A Ga atom (neighbours O at 1.84, 1.88 and 1.92 Å; H at 1.53 Å; nearest metal In at 2.99 Å; 1.53 Å from the defect) at an O vacancy holding one H (charge -1; as H on metal; the missing O was bonded to 1 In, 1 Ga and 1 Zn; nearest metals In at 2.0 Å, Zn at 2.0 Å, Ga at 2.0 Å, Ga at 3.0 Å and Zn at 3.7 Å) in amorphous InGaZnO4 of low density (4.75 g/cm³) was studied in LAK on r2SCAN geometries (remark: such values missed their lab check; a learned potential made the glass; it may ionize in a larger cell; metals trap two of the electrons, and in HSE06 such forms are almost never as stable as charge +1), where its ⁷¹Ga quadrupolar coupling constant C_Q equals -30.2 MHz and its electric field gradient asymmetry parameter equals 0.26.